Simulation summary

reaction Ru(PhEt)* + O* → Ru(cyclo[C(CHCH3)CHCHCHCHCH])* + OH* on Ru(10-11), PhEt: ethylbenzene
functional: RPBE//rev-vdW-DF2
remark: this method puts whole depositions too far uphill
ΔE of reaction with adsorbates at infinite separation: 0.57 eV

step in which adsorbed NH₃ and adsorbed Br react to give adsorbed NH₂ and adsorbed HBr on Mo(110)
functional: rev-vdW-DF2
remark: not checked against measurements
ΔE of reaction with adsorbates at infinite separation: 1.73 eV

α-cristobalite SiO₂(101) surface with a single-silanol density of 4.9 nm⁻², reaction O-Mo(NtBu)2(NMe2)* + O → O-Mo(NtBu)2(NMeCH2)* + OH (hydrogen abstraction by a radical; following O-H* + Mo(NtBu)2(NMe2)2 → O-Mo(NtBu)2(NMe2)* + HNMe2; the grafted Mo is bonded to one O of the surface), 1.63 nm² slab cell
functional: r2SCAN+rVV10
remark: not checked against measurements
reaction energy from separated reactants to separated products: -0.76 eV
reaction energy from separated reactants to separated products, best site found: -0.86 eV